| Compound | Space group | Case | Method | Calculated band gap [eV] |
|---|---|---|---|---|
| Ti4O5 | I4/m, #87 | biaxially strained by +2% in the (100) plane | DFT-PBEsol | 0.00 |
| L12 TiPd3 | Pm-3m, #221 | [111] axis strained uniaxially by -2.4% | rSCAN | 0.00 |
| Mg4CdHgS6 | P1, #1 | - | GW (G0W0 from r2SCAN) | 3.61 |
| MgCd6S7 | R3m, #160 | - | DFT-PBEsol | 1.22 |
| FeCo2Pt5 | Cmmm, #65 | - | DFT-r2SCAN | 0.00 |
| Sr3HfTiMnO9 | P3m1, #156 | with the lattice vectors of Ba3HfTiMnO9 | DFT-HSE06 | 2.97 |
| Ti2RuNi2Al5 | P4/mmm, #123 | - | DFT-r2SCAN | 0.00 |
| C5H3I2N | Fmm2, #42 | [100] axis strained uniaxially by -0.75% | rVV10 | 2.61 |